Simulation summary

Cd4Zn4S7Te in Pm, No. 6, neutral tellurium on the cadmium site (site 4 of 4), 32-site supercell by evGW@r2SCAN -> calculated largest energy gap near the Fermi level 1.863 eV, calculated electronic gap between occupied and empty levels 1.863 eV
rhombohedral barium titanate, magnesium dopant on a titanium site, site fraction 1/7 by MGGAC -> M_tot per cell 1.996 Bohr magnetons, maximum local spin moment 0.110 Bohr magnetons
Sc4AsTe4 in I4/m by DFT (PBEsol) -> elastic-constant Debye temperature T_D 283.9 K
(101) Ba3Ni2O6 surface in I4/mmm, No. 139, 11.4 Å thick film by r2SCAN meta-GGA -> magnetic moment per atom 0.3 μB/atom
Ga5PAs3Sb in Imm2, No. 44 by SevenNet-0 (machine-learned potential) -> enthalpy of formation -0.3 eV per atom
(11-20) Ba2SeTe surface in R-3m, No. 166, 14.3 Å thick film by r2SCAN meta-GGA -> electron affinity (EA) 2.2 eV
Ca2CdAg in P4/mmm by PET-OMat-S (machine-learned potential) -> mixing enthalpy with respect to Pm-3m CaAg and Pm-3m CaCd 14.86 meV per atom
Ni2CuSb in Fm-3m by DFT-LDA -> calculated band-gap energy 0.0 eV
Cu3VS2Se2 in Cmm2, No. 35 by r2SCAN meta-GGA (remark: doubtful) -> conduction-band effective mass 1.67 m0
HfRh4Zn2Si in P4/mmm, No. 123, germanium dopant on a silicon site, site fraction 1/4 by r2SCAN+D3(BJ) -> energy of substitution 0.7 eV
(001) Zr6NO2 surface in Pnnm, No. 58, 14.6 Å thick film by vdW-DF2 -> calculated band-gap energy 0.0 eV
Mg2Pb2SnS5 in R3m, No. 160 by DFT (PBEsol) -> polycrystalline shear modulus in the Voigt-Reuss-Hill approximation 33.88 GPa, Hill-averaged Young's modulus 86.88 GPa, elastic constant C11 103.5 GPa, elastic constant C12 42.15 GPa, elastic constant C13 49.94 GPa
Pd4GaAl3 in R3, neutral Pd-on-Ga antisite, 32-atom cell by WC -> N(E) within ~0.4 eV of E_F 0.359 states/eV per atom
Rb2CaNiF6 in Fm-3m, No. 225 by DFT (PBEsol) -> maximum local spin moment 1.686 Bohr magnetons
MgAg2Sn in P4/mmm, No. 123, neutral interstitial carbon, 32-site supercell by HSE12s -> N(E) within ~0.4 eV of E_F 0.273 states/eV per atom
(110) MgY2Au surface in P4/mmm, No. 123, 10.4 Å thick film by r2SCAN+D3(BJ)-ATM -> WF 3.6 eV
TiPt3Se8 in P-3m1, No. 164, neutral interstitial fluorine, 36-site supercell by r2SCAN meta-GGA -> N(E) within ~0.4 eV of E_F 0.161 states/eV per atom
Y3NiIn2Ga3 in P31m, No. 157, zinc dopant on a gallium site, site fraction 1/9 by HSE06 hybrid DFT -> energy of substitution 0.3 eV
Cu6MnO8 in I4/mmm, Al substituting for Cu, 1 in 12 by r2SCAN meta-GGA (remark: doubtful: the result may have an error that comes from the set-up or the analysis) -> maximum local spin moment 3.623 Bohr magnetons
Ba3CaZn2N2Sb2 in Pm by DFT (PBEsol) -> average volume per atom 26 Å³ per atom
B8N3P4As in Pmm2, No. 25 by MACE-MPA-0 (machine-learned potential) -> polycrystalline shear modulus in the Voigt-Reuss-Hill approximation 119.0 GPa, Hill-averaged Young's modulus 296.9 GPa, Voigt-Reuss-Hill Poisson ratio ν_VRH 0.247, empirical-model Hv 17.97 GPa
TaW3N4 in P-6m2, No. 187, oxygen dopant on a nitrogen site (next to 3 Ta and 3 W), site fraction 1/16 by HSEsol (remark: doubtful: the cells may differ in a second way, such as a distortion that only some of them made, so their differences needn't come from the stated change) -> N(E) within ~0.4 eV of E_F 0.262 states/eV per atom
Ti2MnIr2NiAl2 in P-4m2, No. 115, iron dopant on a nickel site, site fraction 1/4 by DFT (PBEsol) -> N(E) within ~0.4 eV of E_F 0.502 states/eV per atom
(110) Ru4GeSi3 surface in P4/mmm, No. 123, 10.4 Å thick film by r2SCAN meta-GGA -> WF 4.9 eV
SrPtO3 in Cmcm, neutral Pt vacancy, 30-atom cell by PBEsol+D3(BJ)-ATM (remark: doubtful: the moment doesn't fit the electron count, so bands are partly filled on this k-mesh) -> M_tot per cell 3.333 Bohr magnetons, maximum local spin moment 0.355 Bohr magnetons
NpSeO5 in P2_1/m, No. 11 by sX-LDA -> calculated band-gap energy 2.4 eV
InGa2TeSe2 in Cm, sheet, 1 layer by vdW-DF-cx (remark: doubtful) -> electron affinity (EA) 3.8 eV
CoAgSb2 in P-3m1, No. 164 by PET-OMat-S (machine-learned potential) -> average volume per atom 20 Å³ per atom
Ti4GaC2Se in P-6m2, No. 187, vanadium dopant on a titanium site (site 2 of 2), site fraction 1/16 by r2SCAN meta-GGA -> N(E) within ~0.4 eV of E_F 0.335 states/eV per atom
TiMnIrSn in F-43m, neutral Ir-on-Mn antisite, 32-atom cell by r2SCAN meta-GGA -> average displacement of first-nearest-neighbor atoms away from the defect site 0.025 Å, largest atomic shift in the host crystal 0.029 Å
PdAgF4 in C2/c, Se substituting for F (2-fold site), 1 in 16 by DFT-LDA (remark: doubtful: it includes the strain energy of another functional's geometry) -> energy of substitution 1.9 eV
Cr4SnS8 in F-43m, (001) surface, 5.0 Å film by DFT-LDA -> calculated band-gap energy 0.0 eV